transition-state theory on r²SCAN+rVV10 run on AlN(0001), with NH2 on three in four of the top Al atoms and NH3 on the rest, carrying the product of N-H* + Ru(EtCp)(NC4H4) → N-Ru(EtCp)* + pyrrole, reaction Ru(EtCp)* + H2 → RuH* + EtCpH, 1.00 nm² periodic slab, gas held at 10 Pa (remark: not checked against measurements; a higher saddle may lie on the way; the polar slab has an unscreened field; the precursor's own reaction is doubtful; the product can fall back, so it assumes a further step that takes 1 s; with estimated vibrations) finished: log10 of the net rate per site in s⁻¹ at 150 °C, ignoring competing reactions = -23.7, log10 of the net rate per site in s⁻¹ at 250 °C, ignoring competing reactions = -21.4, log10 of the net rate per site in s⁻¹ at 350 °C, ignoring competing reactions = -18.3, log10 of the net rate per site in s⁻¹ at 450 °C, ignoring competing reactions = -14.8
r²SCAN+rVV10 run on TiN(100) (clean surface), reaction Mo(cht)(CO)3 → Mo(cht)(CO)2* + CO* (and then CO leaves to the gas; Mo(cht)(CO)3 = tricarbonyl(cycloheptatriene)molybdenum) at a full inhibitor layer of ethanol (bound by EtOH → C2H5O* + ½ H2; 6.7 per nm²), A = 1.78 nm² per cell (remark: not checked against measurements; a higher saddle may lie on the way; from a constrained structure, not a true saddle) finished: TS energy relative to separated reactants = 1.82 eV, shift of the transition-state energy by the inhibitor, inhibited less uninhibited surface, each at its best site = 2.87 eV
HSE06-D3(BJ)//r²SCAN+rVV10 run on Si(100)-(2×1), with one H on each dimer atom, carrying the product of Mo(cht)(CO)3 → Mo(cht)(CO)2* + CO, H2 adsorbed, A = 1.18 nm² per cell (remark: not checked against measurements) finished: adsorption energy of the intact molecule, negative when bound = -0.07 eV
transition-state theory on rev-vdW-DF2//r²SCAN+rVV10 run on hydroxylated hexagonal La₂O₃(0001) (10.0 OH/nm²), reaction O-H* + HfCl4 → O-HfCl3* + HCl at a full inhibitor layer of aniline (bound by aniline + OH* → C6H6N* + H2O; 3.3 per nm²), less one molecule per cell,, 1.20 nm² periodic slab, gas held at 10 Pa (remark: not checked against measurements; from a constrained structure, not a true saddle; the slab has a lower form; the surface has many forms, and lower ones may exist; the true top may be higher; with estimated vibrations) finished: log10 of the net rate per site in s⁻¹ at 150 °C, ignoring competing reactions = 4.2, log10 of the net rate per site in s⁻¹ at 250 °C, ignoring competing reactions = 4.1, log10 of the net rate per site in s⁻¹ at 350 °C, ignoring competing reactions = 4.1
r²SCAN+rVV10 run on hydroxylated monoclinic HfO₂(1̄11) surface with 2.3 terminal and 2.3 bridging OH groups per nm², reaction MoCl5 → MoCl4* + Cl*, A = 1.31 nm² per cell (remark: this method missed its lab check on barriers; a higher saddle may lie on the way; an unconfirmed saddle; includes a rearrangement of the surface; other bonds change too; the saddle covers only part of the step; the saddle may be that of another motion) finished: surface reaction barrier starting from the adsorbed state = 0.25 eV
transition-state theory on optB88-vdW//r²SCAN+rVV10 run on W(110) (clean surface), reaction Hf(NMe2)4 → C8H23HfN4* + H* (by C-H scission; Hf(NMe2)4 = tetrakis(dimethylamido)hafnium) at a full inhibitor layer of (tert-butyl)(dimethylamino)dimethylsilane (bound by SiMe2(tBu)(NMe2) → SiC8H20N* + ½ H2; 2.0 per nm²), less one molecule per cell,, 1.48 nm² periodic slab, gas held at 10 Pa (remark: not checked against measurements; an unconfirmed saddle; with estimated vibrations) finished: Arrhenius E_a of the reaction from the adsorbed state at 250 °C = 0.37 eV, log10 of the rate constant from the adsorbed state in s⁻¹ at 250 °C = 9.5, log10 k_r (reverse reaction, k_r in s⁻¹) at 250 °C = -1.6, log10 of the reactive sticking probability at 250 °C = -4.0
HSE06-D3(BJ)//r²SCAN+rVV10 run on amorphous Al₂O₃ with 7.2 OH/nm², reaction O-H* + MoO2Cl2 → O-MoO2Cl* + HCl at a full inhibitor layer of butylsilane (bound by SiH3(nBu) + H* → SiC4H11* + H2; 2.7 per nm²), A = 1.11 nm² per cell (remark: not checked against measurements; one patch of a glass that a learned potential made; the slab has a lower form) finished: TS energy relative to separated reactants = -0.47 eV, surface reaction barrier starting from the adsorbed state = 0.44 eV, ΔE_r for forming the adsorbed products from the non-interacting reactants = -0.76 eV, overall energy change of reaction from isolated reactants to isolated products = -0.46 eV
transition-state theory on HSE06-D3(BJ)//r²SCAN+rVV10 run on amorphous MoO3 with 4.1 OH per nm² (a model of molybdenum's native oxide), reaction O-H* + Ru(EtCp)(NC4H4) → O-Ru(NC4H4)* + EtCpH (Ru(EtCp)(NC4H4) = (ethylcyclopentadienyl)(pyrrolyl)ruthenium), 1.46 nm² cell, gas at 10 Pa (remark: r2SCAN+rVV10 missed its lab check on sticking probabilities; one patch of a glass that a learned potential made) finished: log10 of the net rate per site in s⁻¹ at 150 °C, ignoring competing reactions = -9.1, log10 of the net rate per site in s⁻¹ at 250 °C, ignoring competing reactions = -5.9, log10 of the net rate per site in s⁻¹ at 350 °C, ignoring competing reactions = -4.4, log10 of the net rate per site in s⁻¹ at 450 °C, ignoring competing reactions = -3.4
transition-state theory on HSE06-D3(BJ)//r²SCAN+rVV10 run on amorphous WO3 with 4.1 OH per nm² (a model of tungsten's native oxide), carrying the product of O-H* + Ru(acac)2(CO)2 → O-Ru(acac)(CO)2* + Hacac, reaction Ru(acac)(CO)2* + H2 → RuH(CO)2* + Hacac, 1.46 nm² periodic slab, gas held at 10 Pa (remark: not checked against measurements; a lower path may exist; one patch of a glass that a learned potential made; the precursor's own reaction is doubtful) finished: log10 of the net rate per site in s⁻¹ at 150 °C, ignoring competing reactions = -12.4, log10 of the net rate per site in s⁻¹ at 250 °C, ignoring competing reactions = -9.6, log10 of the net rate per site in s⁻¹ at 350 °C, ignoring competing reactions = -7.7, log10 of the net rate per site in s⁻¹ at 450 °C, ignoring competing reactions = -6.4
r²SCAN+rVV10 run on Co(0001) (clean surface), HfCl4 adsorbed on a full inhibitor layer of trimethoxy(propyl)silane (bound by Si(nPr)(OMe)3 → SiC6H15O3* + ½ H2; 1.4 per nm²), A = 1.47 nm² per cell (remark: the inhibitors move aside, over an unknown barrier) finished: minimum interatomic distance between Cl of the adsorbed molecule and Co of the substrate surface = 2.47 Å, minimum interatomic distance between Hf of the adsorbed molecule and Co of the substrate surface = 2.38 Å, precursor Hf height above the top non-hydrogen atom of the undisturbed layer = -2.5 Å, net QTAIM (Bader) charge of the adsorbed species = -0.60 e
transition-state theory on rev-vdW-DF2//r²SCAN+rVV10 run on amorphous SiO₂ with 4.1 OH/nm², reaction CoCp(CO)2 → Co(C5H5)(CO)* + CO (CoCp(CO)2 = dicarbonyl(cyclopentadienyl)cobalt) at a full inhibitor layer of bis(dimethylamino)dimethylsilane (bound by SiMe2(NMe2)2 + H* → SiC4H12N* + C2H7N; 2.1 per nm²), 1.45 nm² periodic slab, gas held at 10 Pa (remark: not checked against measurements; its electronic state is in doubt; one patch of a glass that a learned potential made; the slab has a lower form; with estimated vibrations) finished: log10 of the rate constant from the adsorbed state in s⁻¹ at 250 °C = -9.6
HSE06-D3(BJ)//r²SCAN+rVV10 run on Cu2O(100) with 5.6 bridging OH per nm² (a model of copper's native oxide), carrying the product of Ru(cymene)(chd) → C16H21Ru* + H* (by C-H scission, and then H2O leaves to the gas, taking the surface's OH with it), reaction Ru(cymene)(C6H7)* + H2 → RuH(C6H7)(cymene·H)*, 1.43 nm² cell (remark: not checked against measurements; the precursor's own reaction is doubtful) finished: ΔE_r for forming the adsorbed products from the non-interacting reactants = 0.88 eV
transition-state theory on rev-vdW-DF2//r²SCAN+rVV10 run on NiAl(110) (clean surface), reaction [C4H9S]* + HfCl4 → Cl* + [C4H9S]HfCl3 at a full inhibitor layer of butanethiol (bound by BuSH → C4H9S* + ½ H2; 6.5 per nm²), less one molecule per cell,, 0.92 nm² periodic slab, gas held at 10 Pa (remark: not checked against measurements; a structure isn't fully relaxed; from a constrained structure, not a true saddle; the final products' energy is unknown; the reference layer relaxed to a lower form; the top may be a constrained point on the way into the layer; with estimated vibrations) finished: log10 of the net rate per site in s⁻¹ at 150 °C, ignoring competing reactions = -39.1, log10 of the net rate per site in s⁻¹ at 250 °C, ignoring competing reactions = -31.6, log10 of the net rate per site in s⁻¹ at 350 °C, ignoring competing reactions = -26.5
ωB97M-V//r²SCAN+rVV10 with a CCSD(T) cluster correction run on Ge(100)-(2×1), with one H on each dimer atom, reaction Ge-H* + B2H6 → Ge-B2H5* + H2, 1.28 nm² cell (remark: not checked against measurements; other bonds change too) finished: ΔE_r for forming the adsorbed products from the non-interacting reactants = -0.17 eV, overall energy change of reaction from isolated reactants to isolated products = -0.11 eV, product desorption energy = 0.06 eV
transition-state theory on r²SCAN+rVV10 run on Ru(0001) (clean surface), reaction HfCl4 → HfCl3* + Cl* at a full inhibitor layer of CF3COOH (bound by CF3COOH → C2O2F3* + ½ H2; 6.3 per nm²), less one molecule per cell,, 1.57 nm² periodic slab, gas held at 10 Pa (remark: not checked against measurements; from a constrained structure, not a true saddle; includes a rearrangement of the surface; the inhibitors move aside, over an unknown barrier; the top may be a constrained point on the way into the layer; with estimated vibrations) finished: log10 A (s⁻¹), reaction from the adsorbed state, 250 °C = 12.4
transition-state theory on rev-vdW-DF2//r²SCAN+rVV10 run on Cu(111) (clean surface), reaction C8H20NSi* + H2 → SiMe2(nBu)(NMe2) + H* at a full inhibitor layer of butyl(dimethylamino)dimethylsilane (bound by SiMe2(nBu)(NMe2) → SiC8H20N* + ½ H2; 1.3 per nm²), 1.48 nm² periodic slab, gas held at 10 Pa (remark: r2SCAN+rVV10 missed its lab check on layers' densities and losses) finished: Arrhenius E_a of the reaction from the adsorbed state at 250 °C = 0.67 eV, log10 of the rate constant from the adsorbed state in s⁻¹ at 250 °C = 3.8, log10 k_r (reverse reaction, k_r in s⁻¹) at 250 °C = -2.6, Arrhenius-form activation energy for release of the gaseous product from the surface at 250 °C = 1.06 eV, 250 °C desorption rate constant of the gaseous product, as log10(k/s⁻¹) = 7.8, log10 of the reactive sticking probability at 250 °C = -8.9